NbOsP (space group F4̄3m, No. 216)
functional: HSE06
conduction-band effective mass: 0.28 mₑ

BaGa2O4 (space group Ama2)
functional: HSE06
conduction-band effective mass: 0.38 mₑ

Cd₄SSe₂Te (space group P4̄m2, No. 115)
functional: PBEsol+D3(BJ)-ATM
conduction-band effective mass: 0.06 mₑ

LiNa₂Nb₃O₆ (space group Cm, No. 8)
functional: LMBJ
remark: doubtful
conduction-band effective mass: 1.70 mₑ

Al₄As₄CdSe (space group R3m, No. 160)
functional: r2SCAN+D3(BJ)
conduction-band effective mass: 0.34 mₑ

S₄Se₄Sn₃Zr (space group P3m1, No. 156)
functional: r2SCAN+D3(BJ)
conduction-band effective mass: 0.49 mₑ

GeHfO₈Sn₂ (space group Cmmm, No. 65)
functional: SCAN+rVV10
conduction-band effective mass: 0.29 mₑ

Li4NI (space group P4/nmm)
functional: r2SCAN+D3(BJ)
conduction-band effective mass: 0.31 mₑ